Simulation summary

With PBEsol (partly with r²SCAN force constants) + T-matrix and Boltzmann transport, we obtain for substitutional silver on the carbon site (Ag_C) in 4H-silicon carbide in P6₃mc (4H, hex. C site, net charge +3, 1E+20 defects/cc, excl. free-carrier scattering) (remark: the same calculation in r2SCAN missed its lab check on dopants that give free carriers; the defect's scattering is probably a little low; from a small supercell, whose images affect the defect strongly) a lattice thermal conductivity perpendicular to the c axis at 300 K of 147 W m⁻¹ K⁻¹ and a κ_L ∥ c at 300 K of 130 W m⁻¹ K⁻¹.